Computed values

Calculations on Ge2CO2 (space group I-4m2) (+1% biaxial strain in the (001) plane) with PBE0@PBE yield a computed direct gap E_g,dir of 3.409 eV.
With revPBE, we obtain for orthorhombic O₆Pb₂SnTi (space group Pmm2, no. 25) (+1% isotropic strain within the (001) plane) a computed direct gap E_g,dir of 1.921 eV.